compound & symmetry & case & experiment & theory & result \\
\hline
BiClS & P6$_3$mc & - & BiClS (SbSI type, Pnma): band gap = 1.89 eV & GW (G0W0@PBEsol) & calculated bandgap 2.3 eV \\
Ag2CdGeSe2Te2 & C2 & -0.5% uniaxial strain along [010] & - & PET-MAD-S 1.6 (machine-learned potential) & minimum optical phonon frequency ω$_{min}$ at the Γ point (imaginary modes negative) 29.27 cm⁻¹ \\
InMg & P4/mmm & - & - & GGA-PBEsol & electronic DOS in a window of about ±0.2 eV centered on the Fermi energy 0.392 states/eV per atom \\
N$_6$Zn & P2$_1$/c & +2% (001) biaxial strain & - & r2SCAN+D3(BJ) & energy difference ΔE with respect to the unstrained lattice 1.420 meV per atom; avg. in-plane stress (+ = tension) 0.837 GPa \\